First-principles data

Crystal  Symmetry  System  Functional  Mean atomic volume [A^3/atom]
Sc2InN3  P-3m1  [0001] axis strained uniaxially by +0.5%  PET-OMat-S (machine-learned potential)  12